DFT results

Compound & Symmetry & Case & Functional & Result \\
\hline
AlNiCo2 & R3m & - & PBEsol+DMFT & largest long-lived d-shell local moment in the paramagnetic state 0.940 μB; max. instantaneous d moment 1.664 μB \\
BiNi4Hf4Sb3 & Fmm2 & - & PBEsol+DMFT & largest long-lived d-shell local moment in the paramagnetic state 0.043 μB; max. instantaneous d moment 1.038 μB; quasiparticle mass enhancement 1.065 \\
NbTe3 & Cmcm & - & PBEsol+DMFT & largest long-lived d-shell local moment in the paramagnetic state 0.042 μB; max. instantaneous d moment 1.737 μB; quasiparticle mass enhancement 1.040 \\
SnVO2 & R-3m & substitutional Pb impurity at the Sn site (Pb(Sn)), x_Pb = 25% & PBEsol+DMFT & largest long-lived d-shell local moment in the paramagnetic state 1.955 μB; max. instantaneous d moment 2.163 μB \\
Zn3Pt & Pm-3m & substitutional Co impurity at the Pt site (CoPt), substituted fraction x = 1/8 & PBEsol+DMFT & largest long-lived d-shell local moment in the paramagnetic state 0.252 μB; max. instantaneous d moment 1.317 μB \\
Al5Mn2Sc & I4/mmm & (100) facet, 3.9 Å thin film & PBEsol+DMFT & largest long-lived d-shell local moment in the paramagnetic state 3.579 μB; max. instantaneous d moment 3.706 μB \\
FeCo3Ga2 & P4/mmm & - & PBEsol+DMFT & largest long-lived d-shell local moment in the paramagnetic state 2.522 μB; max. instantaneous d moment 2.745 μB \\
corundum-type V2O3 & R-3c & - & PBEsol+DMFT & largest long-lived d-shell local moment in the paramagnetic state 1.632 μB; max. instantaneous d moment 2.062 μB \\
HfBaS3 & Cmmm & substitutional Nb impurity at the Hf site (NbHf), substituted fraction x = 1/6 & PBEsol+DMFT & largest long-lived d-shell local moment in the paramagnetic state 0.709 μB; max. instantaneous d moment 1.702 μB \\
InPdZr6 & Pm-3 & neutral Pd vacancy defect (VPd), 32-atom supercell & PBEsol+DMFT & largest long-lived d-shell local moment in the paramagnetic state 0.020 μB; max. instantaneous d moment 0.840 μB \\
CoCu2Sr2O2Se2 & I4/mmm & (100) facet, 3.9 Å thin film & PBEsol+DMFT & largest long-lived d-shell local moment in the paramagnetic state 1.955 μB; max. instantaneous d moment 2.012 μB \\
NiScP & Pnma & (100) facet, 9.4 Å thin film & PBEsol+DMFT & largest long-lived d-shell local moment in the paramagnetic state 0.074 μB; max. instantaneous d moment 1.002 μB; quasiparticle mass enhancement 1.092 \\
PtFe8 & I4/mmm & (100) facet, 8.6 Å thin film & PBEsol+DMFT & largest long-lived d-shell local moment in the paramagnetic state 2.721 μB; max. instantaneous d moment 2.882 μB \\
Ni2HfSi2 & I4/mmm & - & PBEsol+DMFT & largest long-lived d-shell local moment in the paramagnetic state 0.052 μB; max. instantaneous d moment 0.963 μB \\
Ta5VPt2 & P-4m2 & Ni substituting for Pt, 1 in 8 & PBEsol+DMFT & largest long-lived d-shell local moment in the paramagnetic state 0.649 μB; max. instantaneous d moment 1.968 μB \\
RuIr2Co & P4/mmm & (110) surface, 5.7 Å film & PBEsol+DMFT & largest long-lived d-shell local moment in the paramagnetic state 0.799 μB; max. instantaneous d moment 1.657 μB; quasiparticle mass enhancement 1.595 \\